InS (space group P63/mmc), started as P63/mmc
functional: PBE+D3(BJ)
ΔE$_{f}$: -0.60 eV/atom
measured: InS (Pnnm): formation enthalpy -133.9 kJ/mol, or -0.6939 eV/atom (298 K)

C$_{6}$PbSi$_{5}$ (space group P3m1, No. 156)
functional: PET-OMat-S (machine-learned potential)
ΔE$_{f}$: 0.18 eV/atom